Computed values

The etch step (*O)3Si(OH) + HF(g) → (*O)2SiF(OH) + *OH (HF breaking the Si-O back bond, with a neighbouring group of the surface as the proton's relay) on amorphous SiO$_2$ with 1.4 × 10¹⁴ free OH groups/cm² (at the Si that starts bonded to O at 1.62, O at 1.64, O at 1.64 and O at 1.66 Å, whose 1.64 Å bond breaks, 1.45 nm² cell) was studied in RPBE//r²SCAN+rVV10 (remark: r2SCAN+rVV10 missed its lab check on barriers; one patch of a glass that a learned potential made; one site of one small amorphous model; other bonds change too; the surface is metastable, as it has a lower form), where its barrier height ΔE‡ above the adsorbed pre-reaction complex equals 1.74 eV, its barrier height relative to the separated reactants equals 1.56 eV and its backward barrier equals 1.93 eV.